Simulation summary

MgZnO2 (Pmc2_1), B-for-Zn substitution, atomically ordered alloy / DD-RSH-CAM (remark: this method missed its lab check) / highest stable defect charge state 1 e / lowest charge state that is stable 0.00 e